{"formula": "NbVO5", "sg": "P-1", "xc": "LC-ωPBE", "remark": "doubtful: it includes the strain energy of another functional's geometry", "energy relative to the composition-weighted average of Nb2O5 and V2O5 in their C2/m forms [meV per atom]": 42.52}